Computed values

Q: What does ωB97M-V//ωB97X-D3(BJ) give for gaseous TaOF (name: fluorooxotantalum) (remark: spin-contaminated)?
A: The Ta 6s contribution to the hole orbital after ionisation without geometry relaxation is 56 %, the Ta 5d contribution to the hole orbital after ionisation without geometry relaxation is 34 %, the hole-orbital weight outside the occupied free-atom shells (vertical ionization) is 7 % and the rms radius of the orbital vacated by ionization without geometry relaxation is 1.6 Å.

Task: estimate the DD-r2SCAN result for N_Al in wurtzite AlN (P63mc) (ground-state configuration in each charge state) (remark: not checked against measurements).
Answer: lowest principal value of the force dipole tensor at defect charge q = +1, Fermi level at the top of the valence band (positive when it dilates the crystal) -16.3 eV, intermediate principal value of the elastic dipole tensor (positive = expansive) for charge state +1, Fermi level at the VBM -10.4 eV and largest principal value of the elastic dipole tensor in charge state +1 with the Fermi level at the VBM (positive for lattice expansion) 2.8 eV

Q: What does PBEsol on r2SCAN geometries give for Sb interstitial in a-SiO2 (q = +2, E_F = E_g/2 above the VBM, average of the lowest-energy sites of all cells) (remark: not checked against measurements; a learned potential made the glass)?
A: The formation energy with μ_Sb = E(bulk Sb) is 4.71 eV and the formation energy with μ_Sb set to the energy of an isolated Sb atom is 1.61 eV.

Task: estimate the ωB97M-V//ωB97X-D3(BJ) result for the gas-phase dissociation GeCl3(dmae)⁺ (rearranged) → GeCl2(dmae) + Cl⁺ (dmae: 2-dimethylaminoethoxo) (remark: not checked against measurements).
Answer: dissociation energy at 0 K 8.76 eV

Q: What does rev-vdW-DF2 with HSE06 band edges give for Fe on Al's site in InAl7N8 (Cm) (an ordered alloy, on the 2a site with 4 N neighbours at a mean 1.91 Å, with the pure elements as reservoirs) (remark: not checked against measurements)?
A: The defect formation energy with E_F halfway between the VBM and CBM is 3.86 eV and the preferred defect charge q with the electron chemical potential at mid-gap is 0.00 e.

Task: estimate the rev-vdW-DF2//r2SCAN+rVV10 result for the reaction Cl(g) → Cl(surface) on initially bare Ag(100), after adsorbing 6.0 Cl per nm² (1.33 nm² cell) (remark: r2SCAN+rVV10 missed its lab check).
Answer: average reaction energy from zero to this coverage -3.18 eV

Q: What does r2SCAN+rVV10 give for the ligand transfer F* + AlCl(CH3)2 → CH3* + AlFCl(CH3), which hands CH3 to a top Hf atom (originally bonded to 6 F) on amorphous HfOF2 (1.39 nm² cell) (remark: one site of one small amorphous model)?
A: The length of the C–Hf bond formed in the reaction, in the product geometry is 2.16 Å.

Task: estimate the HISS result for O-vacancy defect near the interface of an amorphous HfO2 film on amorphous InGaZn4O7 (layer: amorphous HfO2, distance from interface 1: 1.0 Å, bonded atoms: 2 Hf + 1 Zn, Fermi level: VBM of a-InGaZn4O7, reference: O2 molecules) (remark: one site in one model; a charge may be bound only by the small cell; not checked against measurements).
Answer: defect formation energy in charge state +1 2.50 eV

Task: estimate the PBE0-D3(BJ) on r2SCAN+rVV10 geometries result for the reaction Si-CH3 + NH3 → Si-NH2 + CH4 of one molecule with one Si-CH3 bond in OSG (SiCOH) with two methyl groups per three Si atoms (modeled as Si27C18O45H54) (one representative site, d(Si–C) = 1.84 Å, attacked Si bound to 3 O + 1 C, leaving C to 3 H + 1 Si, ∠Si–C–X = 109°, 110°, 113°) (remark: the same calculation in r2SCAN+rVV10 missed its lab check on reaction energies; the glass is a bond-switching model).
Answer: energy of reaction (referenced to the free gas and pristine glass, with the byproduct desorbed to the gas phase, negative when favorable) -0.66 eV

Q: What does DD-r2SCAN give for Zn on Ga's site in wurtzite GaN (P63mc) (net spin 1 μB at charge 0 and 0 μB at charge -1) (remark: from an extrapolated curve; such barriers missed their lab check, and real ones can be far lower)?
A: The classical thermal barrier for hole capture from the 1D configuration-coordinate model, starting charge state -1 is 0.03 eV and the hole capture barrier from Marcus theory (initial charge state -1) is 0.00 eV.

Q: What does r2SCAN+rVV10 give for polar orthorhombic (Pca21) HfO2 with Yb on 12.5% of the cation sites and compensating vacancies on 3.12% of the O sites (σ = 0, Hf28Yb4O62 SQS (one configuration), homogeneous P reversal through Pbcm, O anions traversing the metal planes) (remark: not checked against measurements)?
A: The transition-state energy for polarization switching, relative to the initial polar state is 183.4 meV per formula unit, the reaction energy of polarization switching, E_final − E_initial, without dopant rearrangement is 18.4 meV per formula unit and the half the switched polarization along c is 70.0 μC/cm2.

Task: estimate the DFT (LDA) result for the anatase polymorph of TiO2 ((001) film strained 50% of the way to the lattice of CaRuO3, space group I41/amd, the ideal anatase cell's axes a ≤ b) (remark: the same calculation in r2SCAN+rVV10 missed its lab check; r2SCAN+rVV10 missed a lab check of how strain shifts anatase's soft mode).
Answer: soft-mode frequency along the a axis 234 cm⁻¹, soft phonon frequency for polarization along b 234 cm⁻¹, polar soft-mode frequency ω_SM along c 349 cm⁻¹, soft-mode fraction of the ionic dielectric constant along a 0.79, soft-mode dielectric strength normalised to the sum over all polar phonons (E ∥ b) 0.79 and ratio of the soft-mode dielectric strength to the ionic permittivity along c 1